Calculated properties

Task: estimate the vdW-DF-cx result for rhombohedral HfLa2MgO6 (R-3).
Answer: electron effective mass m* 2.39 m_0